Task: estimate the DFT (r2SCAN) result for Rb4SSe [P4/mmm] (+1% (001) biaxial strain, out-of-plane dimension fixed).
Answer: theoretical lowest direct band-gap energy E_dir 2.233 eV

Q: What does RS-DDH give for CaSrBa2S4 [Cmmm]?
A: The theoretical band-gap energy is 3.8 eV.

Task: estimate the OFR2 result for GaCd2CuTe4 [I-4].
Answer: average electron effective mass 0.06 m₀

Task: estimate the rVV10 result for PtSSe [R-3m] (sheared by +5.4% between the [1-100] and [0001] axes).
Answer: energy relative to the unstrained structure 1.268 meV per atom and shear stress component 0.217 GPa

Task: estimate the PET-MAD-S 1.6 (machine-learned potential) result for TiHfSi2S8 [I-4m2] (-1.5% uniaxial strain parallel to [100]).
Answer: V/N 20 A^3/atom

Task: estimate the PET-OMat-S (machine-learned potential) result for GaAl2La3Ca3Si3 [C2].
Answer: G_VRH 30.60 GPa, Hill-averaged Young's modulus 76.60 GPa, highest zone-center phonon frequency of the computed cell 323.0 cm^-1, enthalpy of mixing ΔH_mix from the Amm2 end members CaLaGaSi and CaLaAlSi 0.218 meV per atom, ν (Hill average) 0.252 and polycrystalline longitudinal sound velocity 4.873 km/s

Task: estimate the optPBE-vdW result for beta1-AlCu3 [Fm-3m] (remark: without LO-TO splitting).
Answer: highest phonon wavenumber at q = 0 (without LO–TO splitting) 270 cm^-1

Q: What does PET-OMAD-S (machine-learned potential) give for Pb2CdSe3 [P-3m1] (remark: without LO-TO splitting)?
A: The highest phonon wavenumber at q = 0 (without LO–TO splitting) is 143 cm^-1.

Task: estimate the DFT (LDA) result for AgLaSr2F8 [I4/mmm].
Answer: theoretical band-gap energy 3.2 eV

Task: estimate the hybrid DFT (HSE06) result for Zn2BeSSe2 [Imm2].
Answer: theoretical band-gap energy 3.2 eV

Task: estimate the hybrid DFT (HSE06) result for CuBr3 [R-3m].
Answer: theoretical band-gap energy 0.9 eV

Task: estimate the rVV10 result for Pt2VSe4Te2 [C2/m].
Answer: frequency of the lowest Γ-point optical mode (negative values denote imaginary frequencies) -70.12 cm^-1

Q: What does DFT (PBEsol) give for ZnGeN2 [I-42d]?
A: The low-frequency dielectric constant is 11.

Task: estimate the DFT (PBEsol) result for KNaCu2Te2 [P-3m1] (remark: doubtful).
Answer: low-frequency dielectric constant 12

Task: estimate the DFT (r2SCAN) result for Sr3NF3 [Pm-3m].
Answer: ρ 4.058 g/cm^3, nearest-neighbor distance averaged over all atoms 2.575 Å, cell length a 5.151 Å and Sr-site bond length averaged over the 6 nearest neighbours 2.575 Å

Task: estimate the DFT (PBEsol) result for La2Sr2O2S3 [C2/m].
Answer: V/N 25 A^3/atom

Task: estimate the hybrid DFT (HSE06) result for HfK2F4BrCl [Cm].
Answer: theoretical lowest direct band-gap energy E_dir 6.745 eV

Task: estimate the B3LYP result for K2Li2TiSe4 [C222].
Answer: theoretical band-gap energy 3.1 eV

Q: What does hybrid DFT (HSE06) give for D022 Ni3V (-0.8% uniaxial strain parallel to [001])?
A: The frequency of the lowest Γ-point optical mode (negative values denote imaginary frequencies) is 201.6 cm^-1.

Task: estimate the DFT (PBEsol) result for Ga2AlCu3S6 [C2/m].
Answer: V/N 19 A^3/atom

Task: estimate the hybrid DFT (HSE06) result for Ca2SSe [R3m] (at the lattice parameters of Sr2SSe).
Answer: nearest-neighbor distance averaged over all atoms 3.054 Å and Ca-site bond length averaged over the 6 nearest neighbours 3.089 Å

Task: estimate the M06-SX result for B2AsP [P-4m2] (superlattice, 1/1 stacking).
Answer: theoretical band-gap energy 1.7 eV

Q: What does PET-OMat-S (machine-learned potential) give for ZnIr2La2 [Immm] (remark: without LO-TO splitting)?
A: The highest phonon wavenumber at q = 0 (without LO–TO splitting) is 200 cm^-1.

Task: estimate the SevenNet-0 (machine-learned potential) result for HgCa2O3 [R-3m] (remark: without LO-TO splitting).
Answer: highest phonon wavenumber at q = 0 (without LO–TO splitting) 639 cm^-1

Task: estimate the r²SCAN+D3(BJ) result for Ga2In2Ba [I4/mmm] ((110)-plane biaxial strain: +3.6%).
Answer: mean density of states in a window of roughly ±0.2 eV centred on EF 0.265 states/eV per atom

Q: What does hybrid DFT (HSE06) give for Li2Na3I5 [Imm2]?
A: The theoretical lowest direct band-gap energy E_dir is 4.358 eV.

Q: What does BEEF-vdW give for Zn4SSe2Te [Amm2]?
A: The polycrystalline shear wave velocity is 2.297 km/s and the θD from the mean sound velocity is 262.1 K.

Task: estimate the DFT (PBEsol) result for ZnCsP [P63/mmc].
Answer: frequency of the lowest Γ-point optical mode (negative values denote imaginary frequencies) 41.96 cm^-1

Task: estimate the DFT (r2SCAN) result for Ge2Si [P-3m1] ((0001)-plane biaxial strain: -1.5%).
Answer: lattice strain perpendicular to the (0001) planes 0.548 %

Task: estimate the DFT (r2SCAN) result for chalcopyrite silver aluminum diselenide (P = 1 GPa).
Answer: frequency of the lowest Γ-point optical mode (negative values denote imaginary frequencies) 24.25 cm^-1, orientationally averaged electronic relative permittivity εr,∞ 6.116 and isotropically averaged refractive index n(λ → ∞) 2.473
When AgAlSe2 (chalcopyrite, I-42d) at ambient pressure is measured, the refractive index is 2.47.

Q: What does DFT (r2SCAN) give for Ga5InAs6 [P3m1] (remark: without LO-TO splitting)?
A: The highest phonon wavenumber at q = 0 (without LO–TO splitting) is 278 cm^-1.

Task: estimate the hybrid DFT (HSE06) result for Zn5SSe2Te2 [I4mm].
Answer: mean density of states in a window of roughly ±0.2 eV centred on EF 0.130 states/eV per atom